Computed values

formula  symmetry  case  method  density of states within about 0.4 eV of the Fermi level [states/eV per atom]
Cu2GeS3  Cm  Cm order  SCAN  0.343